{"compound": "α-aluminum oxide", "space_group": "#167", "system": "substitutional Mg impurity at the Al site neighboring a substitutional Ga impurity at the Al site, charge 0, spin 1/2, about C1 symmetry, nucleus: O with 2 Al at 1.84 to 1.95 Å and 1 Mg at 2.02 Å, with the most spin", "method": "DD-PBE0 on HSE06 geometries", "¹⁷O A_iso [MHz]": -49.5, "¹⁷O anisotropic hfi parameter (A∥ − a)/2 [MHz]": -119, "¹⁷O nuclear quadrupole coupling e²Qq/h [MHz]": -14.1, "local spin population from Voronoi analysis [electrons]": 0.762}
{"compound": "monoclinic HfO2", "space_group": "P21/c", "system": "Pd on Hf's site, charge -3, spin 1/2, about C1 symmetry, nucleus: O with 3 Hf at 2.11 to 2.16 Å and 1 Pd at 2.26 Å, 2.26 Å from the atom with the most spin", "method": "DD-PBE0 on HSE06 geometries", "¹⁷O A_iso [MHz]": -54.2, "¹⁷O anisotropic hfi parameter (A∥ − a)/2 [MHz]": -12.1, "¹⁷O nuclear quadrupole coupling e²Qq/h [MHz]": 1.33, "local spin population from Voronoi analysis [electrons]": 0.071}
{"compound": "monoclinic zirconium dioxide", "space_group": "#14", "system": "substitutional Mg impurity at the Zr site neighboring a substitutional Ge impurity at the Zr site, charge -1, spin 1/2, about C1 symmetry, nucleus: O with 1 Ge at 1.85 Å and 1 Zr at 2.16 Å, with the most spin", "method": "r2SCAN on HSE06 geometries", "remark": "this charge is never the stable one; in a test radical the isotropic part was over 25% off the all-electron value", "¹⁷O A_iso [MHz]": -84.1, "¹⁷O anisotropic hfi parameter (A∥ − a)/2 [MHz]": -89.7}
{"compound": "rutile GeO2", "space_group": "P42/mnm", "system": "Ni on Ge's site, charge -2, spin 1, about D2h symmetry, nucleus: O with 3 Ge at 1.86 to 1.90 Å, 4.38 Å from the atom with the most spin, mean of 2 alike", "method": "PBEsol on HSE06 geometries", "¹⁷O A_iso [MHz]": -10.3, "¹⁷O anisotropic hfi parameter (A∥ − a)/2 [MHz]": -0.50, "¹⁷O nuclear quadrupole coupling e²Qq/h [MHz]": 7.53, "local spin population from Voronoi analysis [electrons]": 0.007}
{"compound": "HfZrO4", "space_group": "Pc", "system": "Al on Hf's site next to Y on Zr's site, polar orthorhombic phase, Hf and Zr in alternate (001) planes, charge -1, spin 1/2, about C1 symmetry, nucleus: O with 1 Al at 1.93 Å, 1 Hf at 2.37 Å and 1 Y at 2.45 Å, with the most spin", "method": "DD-PBE0 on HSE06 geometries", "remark": "this charge is never the stable one", "¹⁷O A_iso [MHz]": -44.5, "¹⁷O anisotropic hfi parameter (A∥ − a)/2 [MHz]": -119, "¹⁷O nuclear quadrupole coupling e²Qq/h [MHz]": -13.0, "local spin population from Voronoi analysis [electrons]": 0.787}
{"compound": "beta-gallium(III) oxide", "space_group": "#12", "system": "vacant O site neighboring a substitutional Li impurity at the Ga site, charge +2, spin 1, on the Ga site with 4 O at a mean 1.84 Å and the O site with 3 Ga at a mean 1.91 Å, about Cs symmetry, nucleus: O with 3 Ga at 1.86 to 2.02 Å, 2.5 Å from the atom with the most spin, mean of 2 alike", "method": "r2SCAN on HSE06 geometries", "remark": "in a test radical the isotropic part was over 25% off the all-electron value", "¹⁷O A_iso [MHz]": -21.9, "¹⁷O anisotropic hfi parameter (A∥ − a)/2 [MHz]": -15.9}
{"compound": "zircon-type hafnium orthosilicate", "system": "substitutional La impurity at the Hf site, charge +1, spin 1, about C1 symmetry, nucleus: O with 1 Si at 1.60 Å, 1 Hf at 2.12 Å and 1 La at 2.44 Å, 2.41 Å from the atom with the most spin", "method": "DD-PBE0 on HSE06 geometries", "remark": "the defect's images may have set the spin's place", "¹⁷O A_iso [MHz]": -2.81, "¹⁷O anisotropic hfi parameter (A∥ − a)/2 [MHz]": -7.99, "¹⁷O nuclear quadrupole coupling e²Qq/h [MHz]": 3.58, "local spin population from Voronoi analysis [electrons]": 0.087}
{"compound": "α-quartz SiO2", "space_group": "P3221", "system": "Bi on Si's site, charge 0, spin 1/2, about C1 symmetry, nucleus: O with 1 Si at 1.62 Å and 1 Bi at 2.11 Å, with the most spin", "method": "r2SCAN on HSE06 geometries", "remark": "in a test radical the isotropic part was over 25% off the all-electron value", "¹⁷O A_iso [MHz]": -89.3, "¹⁷O anisotropic hfi parameter (A∥ − a)/2 [MHz]": -50.3}